ZB indium arsenide, bismuth atom occupying an indium lattice site, in the growth that favours it most
functional: r²SCAN+rVV10 with HSE06 band edges
remark: further charges may be stable
formation energy with Fermi level at valence band top (charge +2): 0.66 eV
formation energy with Fermi level at valence band top (charge +1): 0.69 eV

As2Te3O11 in P-1, (01-1) surface, ending in Te3O8 over 3 O
functional: r²SCAN+rVV10
cleavage energy: 23.7 meV/Å²
tensile surface stress averaged over directions: 0.1 N/m

AgNO3 in R3c, F on O's site, in equilibrium with the phases into which the crystal would decompose
functional: r²SCAN with HSE06 band edges
formation energy with Fermi level at valence band top (charge +1): 0.94 eV
formation energy with Fermi level at valence band top (charge 0): 1.90 eV
formation energy with Fermi level at valence band top (charge -1): 3.43 eV

W₂TiAlO₈ (010) surface in P1̄, outermost layer 2 O, subsurface AlTiO₂, from the bulk band edges
functional: r²SCAN+U
electron affinity: 3.28 eV

Cs₂SnN₆H₁₂ in P3̄, cesium vacancy
functional: r²SCAN+rVV10 with HSE06 band edges
remark: further charges may be stable
unpaired electrons (charge 0): 1
unpaired electrons (charge -1): 0.00

smithsonite (ZnCO3) in R-3c, F on O's site
functional: r²SCAN with HSE06 band edges
transition level above valence band (+1/0): 3.94 eV
transition level below conduction band (+1/0): 1.89 eV
transition level above valence band (0/-1): 4.25 eV
transition level below conduction band (0/-1): 1.57 eV

CoAgF₅ (010) surface in C2/c, outermost layer a half-occupied layer of Ag₂Co₂, subsurface 2 F, from the bulk band edges
functional: r²SCAN+U
ionization energy: 8.12 eV

IrSr₃O₆ (101̄) surface in P2₁/c, outermost layer O, subsurface O and O
functional: r2SCAN meta-GGA
tensile surface stress averaged over directions: 0.2 N/m

triclinic tungsten(VI) oxide (010) surface, outermost layer 2 O, subsurface W₂O₄, from the bulk band edges
functional: HSE06 hybrid DFT
electron affinity: 5.88 eV
experimental value: WO3 (P21/c): electron affinity 6.4 eV

V₀.₂₅Cr₀.₇₅O₂ in Pmma, random solid solution
functional: r²SCAN+U
remark: The cell didn't keep the structure that is given, since the atoms of one kind of site moved 0.10 Å together, so its values are those of a distorted form
formation energy: -2.19 eV per atom

baryte (barium sulfate), strontium atom occupying a barium lattice site, in the growth that favours it most
functional: r²SCAN with HSE06 band edges
formation energy with Fermi level in mid gap: -0.02 eV

NbAg₃Se₂S₂ in Cmm2, chromium atom occupying a niobium lattice site
functional: HSE06 hybrid DFT
transition level above valence band (0/-1): 0.38 eV
transition level below conduction band (0/-1): 1.91 eV